DFT results

Crystal, Symmetry, Case, Theory, Result
LuCu2O4, I41/a, "neutral Cu-on-Lu antisite, 28-atom cell", PBEsol, density of states within about 0.4 eV of the Fermi level 0.428 states/eV per atom; spin polarisation near the Fermi level 6.64 %; net spin moment of the cell 0.665 μB; largest spin moment on one atom 0.136 μB
triclinic F12MnTa2, P-1, -, r²SCAN+rVV10, net magnetic moment 0.33 μB/atom